Selenium incorporated on the oxygen sublattice (Se_{O}) (next to 1 Mg and 3 Ti) in karrooite (MgTi2O5) (1 in 30) was studied in HSE06 hybrid DFT, where its calculated largest energy gap near the Fermi level equals 3.093 eV and its calculated energy separation between the highest filled and lowest empty states equals 3.093 eV. As measured, undoped MgTi2O5 (pseudobrookite, Cmcm) has a band gap of 3.4 eV.

Neutral titanium on the nickel site (Ti_{Ni}) in TiNi2Al intermetallic in P63/mmc, hexagonal (32-atom cell) was studied in r2SCAN meta-GGA, where its near-Fermi-level density of states (DOS, window half-width ≈ 0.4 eV) equals 0.637 states/eV per atom.

Within r2SCAN0, Ga5Al3Sb8 in Amm2 is found to have a calculated largest energy gap near the Fermi level of 1.953 eV and a calculated energy separation between the highest filled and lowest empty states of 1.953 eV.

Re substituting for Pt (site 2 of 3) in PtS in P42/m (1 in 16) was studied in DFT (PBEsol), where its net spin magnetisation per cell equals 2.995 Bohr magnetons and its largest local spin magnetic moment μ_spin equals 1.566 Bohr magnetons.